First-principles data

* Y2CaSe4 (space group C2/m): HSEsol theoretical electronic band gap 2.41 eV
* Ca2PCl (space group R-3m): evGW0 theoretical electronic band gap 3.06 eV
* ZnSO4 (space group Pnma): DD-r2SCANH with spin-orbit coupling theoretical electronic band gap 8.48 eV
* Ba2TeCl3 (space group P1): hybrid DFT (HSE06) theoretical electronic band gap 2.32 eV
* NaSbSe2 (space group P2_1/c), start: r²SCAN: GW (G0W0 from r2SCAN) theoretical electronic band gap 1.29 eV; vs experiment: NaSbSe2 (Fm-3m): band gap = 1.3 eV (298 K, approximate)
* FeBaF4 (space group I4/mcm): r2SCAN+U theoretical electronic band gap 3.57 eV
* Pb2NaRbSe3 (space group P-1): DFT (r2SCAN) theoretical electronic band gap 1.59 eV
* orthorhombic Cu2GeSe3: hybrid DFT (HSE06) theoretical electronic band gap 0.15 eV; vs experiment: band gap = 0.8 eV (thermal gap)